Formula	Space group	System	Theory	Remark	A_iso(³¹P) [MHz]	b(³¹P) (A∥ = a + 2b) [MHz]
zincblende InP	-	P_i defect, charge 0, spin 1/2, about Cs symmetry, nucleus: P with 4 In at 2.55 to 2.58 Å, 3.4 Å from the atom with the most spin, mean of 2 alike	DD-PBE0 on HSE06 geometries	the isotropic part lacks core polarization	82.4	6.75
zincblende GaP	F-43m, No. 216	Ga_i defect, charge 0, spin 1/2, about Cs symmetry, nucleus: P with 4 Ga at 2.30 to 2.38 Å, 2.3 Å from the atom with the most spin	DD-PBE0 on HSE06 geometries	this charge is never the stable one; the state is in doubt; the isotropic part lacks core polarization	133	17.5